Calculated properties

crystal	symmetry	system	functional	result
Cu2HgSiS4	No. 82	(110) facet	r²SCAN	E_surf 0.44 J/m2
LiTaW3N6	No. 182	-	r²SCAN	mass density 12.21 g/cm³; cohesion energy 6.61 eV per atom